Within HSE06-D3//r2SCAN+rVV10, SiHCl$_3$ on α-cristobalite SiO$_2$(101) with 4.9 single silanols per nm² (coverage 0.61 per nm², intact) (remark: the same calculation in r2SCAN+rVV10 missed its lab check) is found to have an energy of adsorption, negative when adsorption is favorable of -0.54 eV.